Calculated properties

[r2SCAN+rVV10//rev-vdW-DF2] adsorbed CH3F on Al/Rh-terminated RhAl(110) (remark: the same calculation in rev-vdW-DF2 missed its lab check): adsorption energy (negative values indicate binding) = -0.30 eV, ΔE_form with CH4, HF and H2 gases as the energy reference = 0.90 eV
[PBEsol ΔSCF on r2SCAN+rVV10 geometries] clean (001)-oriented C54 TiSi2 surface, surface Ti atom (bonded to 8 Si, and to O of the adsorbate; level with the adsorbate-free surface's top heavy atom; one of 2 alike) beside intact adsorbed acetylacetone (enol), coverage 0.64 × 10¹⁴ cm⁻² (remark: its lab check passed, but had no case like this; the thin slab distorts; the surface is metastable, as it has a lower form): Ti 2p3/2 binding energy shift relative to the substrate peak = 0.65 eV
[r2SCAN + T-matrix and Boltzmann transport] 3C-carborundum, indium substituting for carbon, 1 × 10^20 defects per cm^3, each with charge +2 and 3 unpaired electrons, no phonon scattering by free carriers (remark: this method missed its lab check on dopants that give free carriers; the defect's scattering is probably a little low; leaves out scattering by the defect's spin or reorientation; may not be converged in the phonon mesh): κ_ph at 300 K for a 20 nm phonon-boundary scattering length = 28.1 W/(m·K), κ_ph at 300 K for a 100 nm phonon-boundary scattering length = 60.0 W/(m·K), κ_ph at 300 K for a 1000 nm phonon-boundary scattering length = 96.9 W/(m·K)
[RPBE at r2SCAN's lattice] diamond cubic elemental silicon, substitutional carbon dopant neighboring a substitutional bismuth dopant, +1 charge state, C_3v configuration: C–Si separation averaged over 3 neighbours of the defect's carbon atom (64-site supercell, single-k-point sampling) = 1.988 Å
[rev-vdW-DF2] pseudomorphic Pt on Zn(0001) (remark: the same calculation in r2SCAN+rVV10 missed its lab check on wetting): energy change per atom on transferring metal from its unstrained bulk to monolayer 1 (negative when it wets) = 0.05 eV, energy per atom to add ML 2, referenced to strain-free bulk metal = 0.29 eV, energy per atom to add ML 3, referenced to strain-free bulk metal = 0.12 eV, energy per unit area to cover the bare substrate with one monolayer taken from the bulk metal = 0.13 J m⁻², ΔE_bury per atom (first ML beneath one substrate layer) = -0.41 eV
[RPBE//rev-vdW-DF2] elementary step (CH3)3CN* + * → CH3C(CH2)(CH3)N* + H* on W(110): transition-state energy relative to the adsorbed reactant = 0.98 eV
[HSE06 hybrid DFT] beta-gallium sesquioxide (C2/m, no. 12), technetium substituting for gallium, at the Ga site with 6 O neighbors (average distance 2.00 Å), spin moment 1 μB in the +3 charge state and 2 μB in the +2 charge state, with the +3 charge state in a metastable structure (remark: such energies were too low in their lab check): photon energy of vertical emission on electron capture at charge +3, if radiative = 3.00 eV
[scalar-relativistic MP2] Sb–Ir pair (neutral atoms, isolated), lowest-energy state found, with respect to the isolated atoms (remark: not checked against measurements): interatomic potential at 0.9 Å = 496.1 eV, interatomic potential at 1 Å = 314.2 eV
[transition-state theory on r2SCAN+rVV10] amorphous WO3 with 4.1 OH/nm² (model of the native oxide on W), reaction O-H* + Ru(EtCp)(NC4H4) → O-Ru(EtCp)* + pyrrole (Ru(EtCp)(NC4H4) = (ethylcyclopentadienyl)(pyrrolyl)ruthenium), in-plane cell area 1.46 nm², pressure of the gas 10 Pa (remark: this method missed its lab check on sticking probabilities; one patch of a glass that a learned potential made): activation energy of the reaction from the adsorbed state, from the local Arrhenius slope at 250 °C = 0.57 eV, lg(A/s⁻¹) for the forward reaction of the adsorbed reactant, T = 250 °C = 13.2, common logarithm of the forward reaction rate coefficient (per second, from the adsorbed state) at 250 °C = 7.7, log10(k_−1/s⁻¹) for the reverse step at 250 °C = 11.2, log10 of the reactive sticking coefficient at 250 °C = 0.0
[PBEsol on r2SCAN geometries] monoclinic HfO2(001) between TaN(001) electrodes, model's only Ta atom bonded to five N in the electrode in a stack (remark: atoms' shifts narrowly missed their lab check; one small model of the interface; the stack has a lower, rebuilt form): initial-state ΔE_B(Ta 4f) relative to the mean E_B inside the electrode = -0.23 eV
[r2SCAN meta-GGA] amorphous oxide with a metal composition of In:Ga:Zn = 3:1:2, O atom (bonded to 1 In and 2 Ga; 2.91 Å from the defect) at an O vacancy (charge 0; the missing O was bonded to 1 In, 1 Ga and 2 Zn; nearest metals Ga at 1.7 Å, Zn at 1.8 Å, Zn at 1.9 Å, In at 2.6 Å and Ga at 3.3 Å) (remark: not checked against measurements; a learned potential made the glass; with the core hole its sign may differ): initial-state O 1s core-level shift (CLS) from the mean O binding energy in the defect-free film = 0.29 eV, defect-induced initial-state shift in the O 1s binding energy of the same atom = 0.20 eV
[r2SCAN meta-GGA] SnO2 (P42/mnm) with Hf on 4.17% of the Sn sites (1.1×10²¹ cm⁻³), periodic array of neutral dopants, at the undoped r2SCAN lattice, no spin-orbit coupling (remark: not checked against measurements): number of free charge carriers in the host bands per impurity atom = 0.00
[detailed balance with unit sticking on rev-vdW-DF2] SiH3CH3 adsorption on Si-terminated MnP-type RhSi(011), axes ordered b < a < c (remark: this method missed its lab check on binding energies): base-10 logarithm of the desorption rate constant in s⁻¹ at 200 °C = 10.8, base-10 logarithm of the desorption rate constant in s⁻¹ at 300 °C = 11.5, base-10 logarithm of the desorption rate constant in s⁻¹ at 400 °C = 12.1
[ωB97M-V/SMD//B3LYP-D4] fifth transition state in the aqueous cleavage of the Si-N bond of Si(NH2)2F-NHSiH3 (a cluster model of silicon nitride) by HF with H3O⁺, 3 further explicit waters, etchant at 1 mol/L, its parts already together, associative path; at this point: Si-N breaks: Wiberg bond order (WBO) of the silicon–nitrogen bond to the leaving group = 0.04, IAO partial charge of the central Si = 1.95 e, q_IAO(leaving N) = -1.03 e
[r2SCAN+rVV10] AlN (wurtzite), B content 16.7% of all cation sites, adjacent basal planes filled in turn by B, no external stress, supercell composition Al40B8N48: ε_⊥^S (static, E ⊥ c) = 8.51, clamped static relative permittivity along the c axis = 9.44
[transition-state theory on optB88-vdW//r2SCAN+rVV10] methylated amorphous SiO2 as a model for SiOCH, with 2.8 Si–CH3 nm⁻² and 1.4 OH nm⁻², reaction O-H* + AlMe2(OiPr) → O-AlMe2* + iPrOH (AlMe2(OiPr) = isopropoxodimethylaluminium), in-plane cell area 1.45 nm², pressure of the gas 10 Pa (remark: r2SCAN+rVV10 missed its lab check on sticking probabilities; an upper limit; no saddle was found; one patch of a glass that a learned potential made; the slab may have a lower form): log10 of the site-normalised net rate (s⁻¹) at 150 °C, parallel reactions not considered = 4.4, log10 of the site-normalised net rate (s⁻¹) at 250 °C, parallel reactions not considered = 4.3, log10 of the site-normalised net rate (s⁻¹) at 350 °C, parallel reactions not considered = 4.3, log10 of the site-normalised net rate (s⁻¹) at 450 °C, parallel reactions not considered = 4.3
[rev-vdW-DF2] BH overlayer on Rh(111), slab cell with a surface area of 1.01 nm²: average formation energy per adsorbate at a coverage of 1.0 nm⁻², relative to gas-phase BH3 and H2 = -1.96 eV, average formation energy per adsorbate at a coverage of 4.0 nm⁻², relative to gas-phase BH3 and H2 = -1.98 eV, average formation energy per adsorbate at a coverage of 6.0 nm⁻², relative to gas-phase BH3 and H2 = -1.98 eV, average formation energy per adsorbate at a coverage of 7.9 nm⁻², relative to gas-phase BH3 and H2 = -1.97 eV, average formation energy per adsorbate at a coverage of 9.9 nm⁻², relative to gas-phase BH3 and H2 = -1.98 eV, average formation energy per adsorbate at a coverage of 11.9 nm⁻², relative to gas-phase BH3 and H2 = -1.97 eV
[HSE06 on r2SCAN geometries] InGaZnO4 (amorphous, low density, 5.53 g/cm³), Ga atom (bonded to 4 O at 1.80 to 1.88 Å), pristine structure from quench run 1 (remark: such values missed their lab check; a learned potential made the glass): ⁷¹Ga NMR quadrupolar coupling parameter C_Q = -10.9 MHz
[rev-vdW-DF2] gamma-Ni31Si12: ω_max (no LO–TO splitting) = 401 cm⁻¹, zero-point vibrational energy (ZPVE) = 0.042 eV/atom, molar vibrational entropy at 298 K (per mole of formula units) = 1167.4 J/(mol K)
[r2SCAN meta-GGA] amorphous In-Zn oxide (In:Zn = 1:3), O atom (bonded to 1 In and 3 Zn at 1.95 to 2.15 Å), defect-free, quenched sample 2 (remark: such values missed their lab check; a learned potential made the glass): ¹⁷O quadrupolar coupling constant C_Q = 2.88 MHz, EFG tensor asymmetry = 0.75
[LAK on r2SCAN geometries] amorphous InGaO_x (In/Ga = 1/5), O atom (bonded to 1 In and 2 Ga; 3.95 Å from the defect) at an O vacancy holding two H (charge +2; as one H on metal and a hydroxyl; the missing O was bonded to 1 In and 3 Ga; nearest metals Ga at 1.9 Å, Ga at 2.2 Å, Ga at 2.3 Å, In at 2.5 Å and Ga at 3.6 Å) (remark: such values missed their lab check; a learned potential made the glass): ¹⁷O quadrupolar coupling constant C_Q = 3.92 MHz
[HSE06 hybrid DFT] N dangling bond (backed by two Si) near the interface of SiO2 on Si3N4 (model 2), in the amorphous Si3N4, 1.2 Å away from interface 2 (remark: one site in one model; shallow levels aren't counted): stable defect charge at E_F − E_V = 0, with E_V that of a-Si3N4 = 1 e, stable charge state with the Fermi level at the conduction band minimum of a-Si3N4 = -1 e
[PBEsol ΔSCF on r2SCAN+rVV10 geometries] Ge(100)-(2×1) slab with one OH at the same end of every dimer in a row and one H at the opposite end, Hf atom (in Cl3Hf; bonded to 3 Cl, and to 2 O of the surface) of the adsorbed product of the step O-H* + HfCl4 → O-HfCl3* + HCl, coverage 0.78 × 10¹⁴ cm⁻² (remark: its lab check passed, but had no case like this; its calibration, in a metal, may not carry over; the product may have lower forms; less sure, as electrons probably drifted into a level that the hole pulls down; less sure for a transition metal in a compound): Hf 4f7/2 core-level binding energy (CLBE, from the surface's pre-adsorption vacuum level, aligned to one measured peak) = 20.99 eV
[r2SCAN meta-GGA] amorphous Ga-Zn oxide (Ga:Zn = 1:2), O atom (neighbours Ga at 1.86 Å (which has 3 O), Zn at 1.94 Å (4 O), Zn at 1.95 Å (4 O); 3.47 Å from the defect) at an O vacancy holding one H (charge 0; as H on metal; the missing O was bonded to 1 Ga and 2 Zn; nearest metals Zn at 1.4 Å, Zn at 2.0 Å, Ga at 2.6 Å, Ga at 3.2 Å and Zn at 3.5 Å) (remark: a learned potential made the glass; this form is never the stable one in HSE06): integrated s spin density within the atom's PAW sphere = 0.006 electrons, p-orbital spin population in the atom's PAW sphere = 0.079 electrons
[harmonic transition-state theory on optB88-vdW//rev-vdW-DF2] reaction Ir(CH3C(O)CHC(CH2)O)(acac)* → Ir(acac)* + CH3C(O)CHC(CH2)O* on Al/Ir-terminated IrAl(110), acac: acetylacetonate (remark: the same calculation in rev-vdW-DF2 missed its lab check on barriers; the barrier may be far too high, as the path may not begin at the reactant's lowest pose; DFT didn't follow the whole path): log₁₀ of the forward rate constant k_f (s⁻¹) at 200 °C = -3.4, log₁₀ of the forward rate constant k_f (s⁻¹) at 300 °C = -0.6, log₁₀ of the forward rate constant k_f (s⁻¹) at 400 °C = 1.5, log10 of the backward rate constant in site⁻¹ s⁻¹ at 300 °C and unit coverages = -1.7
[ωB97X-D3(BJ)] gaseous Si(NMe2)2(OH), name: bis(dimethylamido)(hydroxo)silicon: distance between the central Si atom and a coordinating N atom = 1.720 Å, r(Si-O) = 1.670 Å, bond angle ∠(N–Si–N) = 108 °, θ_min(N–Si–O) = 103 °, widest N–Si–O angle = 116 °
[HSE06 (relaxed in HSE06) + transition-state theory with r2SCAN prefactors] O-vacancy defect in an a-In-Zn-O film composition of In:Zn = 1:1 (atomic), N = 162 atoms, sample 4 (remark: a learned potential made the glass; not checked against measurements; the highest saddle's energy is only estimated): activation energy for defect diffusion (charge +2, 100–400 °C) = 1.44 eV, log10 of the diffusion pre-exponential factor D_0 in cm²/s, charge state +2, 100 to 400 °C = -1.2
[DFT (PBEsol)] (10-10) surface of AlN with one NH2 group bonded to each outermost aluminum and one hydrogen atom to each outermost nitrogen, band of the umbrella of CH3 bonded to C (mixed with the wag of CH2 bonded to C and N; 4 modes per cell) at the reacting site after the step N-H* + Hf(NEtMe)4 → N-Hf(NEtMe)3* + HNEtMe, 0.9 nm² per periodic cell (remark: not checked against measurements; the product may have lower forms): IR band intensity per simulation cell (electric field along the surface normal) = 1.7 km/mol
[LAK on r2SCAN geometries] amorphous oxide with a metal composition of In:Ga:Zn = 2:1:2, O atom (bonded to 2 In, 1 Ga and 1 Zn at 1.86 to 2.38 Å), pristine structure from quench run 1 (remark: such values missed their lab check; a learned potential made the glass; the sign means little, as η is near 1): ¹⁷O quadrupolar coupling constant C_Q = 2.28 MHz
[optB86b-vdW on r2SCAN geometries] hafnium(III) nitride (HfN) (Fm-3m, no. 225), nickel substituting for hafnium, chemical potentials bounded by the elemental phases or spontaneous vacancy formation, competing compounds not considered (remark: not checked against measurements): Ni impurity formation energy in the Hf-rich limit, referenced to bulk Ni = 2.85 eV, Ni impurity formation energy in the N-rich limit, referenced to bulk Ni = 1.19 eV
[HSE06-D3(BJ)//r2SCAN+rVV10 with a CCSD(T) cluster correction] germanium monolayer on silicon (001)-(2×1), hydrogen-passivated away from the reaction site, reaction SnH2* → Sn* + H2(g) (elimination from an adsorbed fragment; the group's H leaves with one of its own H atoms) bridging neighbouring atoms of two dimers in one row (Ge and Ge), in-plane supercell area 2.36 nm² (remark: not checked against measurements): activation energy = 1.68 eV, ΔE‡_rev (adsorbed products) = 1.37 eV
[rev-vdW-DF2//r2SCAN+rVV10] amorphous HfO2 with 6.7 OH per nm², reaction O-H* + Hf(NEtMe)4 → O-Hf(NEtMe)3* + HNEtMe (Hf(NEtMe)4 = tetrakis(ethylmethylamido)hafnium) at a full inhibitor layer of acetylacetone (enol) (bound by Hacac + OH* → C5H7O2* + H2O; 3.3 per nm²), less one molecule per cell,, 1.19 nm² cell (remark: not checked against measurements; crowded by its periodic images; one patch of a glass that a learned potential made): barrier height measured from the adsorbed state = 1.85 eV